## tetragonal LaInO (space group P4/nmm)
r²SCAN results
highest phonon frequency: 511 cm-1

## monoclinic Mn5C2 (space group C2/c)
r²SCAN results
rms displacement along one axis at 298 K (Mn): 0.069 Å
rms displacement along one axis at 298 K (C): 0.082 Å

## tetragonal Sr2Ca2Bi2S (space group I4/mmm), hole-type charge carriers
r²SCAN with spin–orbit coupling results
remark: The undoped crystal's own electrons and holes change the coefficient by 10 μV/K or more up to 10¹⁸ per cm³ at 900 K, and the second set's often at heavier doping and lower temperature too. Those values hang on the gap, and on giving electrons and holes the same relaxation time. r2SCAN usually makes a gap too narrow
highest power factor over relaxation time (300 K): 3.6 ×10¹⁰ W/(m K² s)
highest power factor over relaxation time (600 K): 11 ×10¹⁰ W/(m K² s)
highest power factor over relaxation time (900 K): 19 ×10¹⁰ W/(m K² s)

## monoclinic CuFe2F8·2H2O (space group C2/c)
r²SCAN+U and HSE06 results
highest polar longitudinal frequency: 3589 cm-1

## β-NbON
r²SCAN results
rms displacement at 298 K (N, a): 0.065 Å
rms displacement at 298 K (N, b): 0.060 Å
rms displacement at 298 K (N, c): 0.060 Å

## rhombohedral Cu3NbSeS3 (space group R3m)
r²SCAN results
remark: signs depend on the cell's orientation
Pockels coefficient (r33): -0.76 pm/V
Pockels coefficient (r13): 0.71 pm/V
Pockels coefficient (r51): 0.64 pm/V
Pockels coefficient (r22): 0.45 pm/V

## tetragonal Ag2GaSbSe4 (space group I-4)
r²SCAN+rVV10 and r²SCAN results
strongest infrared line: 226 cm-1
strongest infrared line's intensity: 354 km/mol
total infrared intensity: 1593 km/mol
highest polar longitudinal frequency: 244 cm-1

## orthorhombic Ba5As2OS (space group Cmc21), n-type carriers
HSE06 with spin–orbit coupling results
Seebeck coefficient at 300 K (doping 1e+18 per cm³): -399 μV/K
Seebeck coefficient at 300 K (doping 1e+19 per cm³): -211 μV/K
Seebeck coefficient at 300 K (doping 1e+20 per cm³): -74 μV/K

## MnB2S4O16 (space group P21/c)
r²SCAN+U results
rms displacement at 298 K (S, a): 0.102 Å
rms displacement at 298 K (S, b): 0.104 Å
rms displacement at 298 K (S, c): 0.101 Å
rms displacement at 298 K (O, a): 0.136 Å
rms displacement at 298 K (O, b): 0.135 Å
rms displacement at 298 K (O, c): 0.137 Å

## BiGaWO6 (space group P-31c)
r²SCAN results
bulk modulus: 145 GPa

## monoclinic AlTa(PO4)2(SO4) (space group Cc)
r²SCAN results
energy above hull: 25 meV/atom
cohesive energy: 5.73 eV/atom
density: 3.64 g/cm³
formation energy with spin-orbit coupling: -2.472 eV/atom

## In2SnTe4 (space group I-4)
r²SCAN and r²SCAN+rVV10 results
electronic permittivity: 13.9
ionic permittivity: 16.7
refractive index: 3.72
birefringence: 0.669
reflectance below the gap: 0.333
electronic polarisability: 47.9 Å³ per formula unit

## KBr (space group Pm-3m)
r²SCAN+rVV10 results
rms displacement along one axis at 0 K (K): 0.068 Å
rms displacement along one axis at 0 K (Br): 0.054 Å

## orthorhombic Pd3Te2 (space group Cmcm)
r²SCAN results
highest mode slope: 3.8 cm-1/GPa
highest mode Gruneisen parameter: 2.39
least Gruneisen parameter of modes from 50 cm-1: 0.1
bulk modulus: 113 GPa

## cubic CdZn3S4 (space group P-43m)
r²SCAN results
remark: signs depend on the cell's orientation
piezoelectric stress coefficient (e14): 0.18 C/m²

## Ba4PdP2 (space group I-42d)
r²SCAN+rVV10 and r²SCAN results
largest shear thickness coupling k2: 0.2 %
largest clamped film e31f: 0.28 C/m²
largest harvesting figure: 0.29 GPa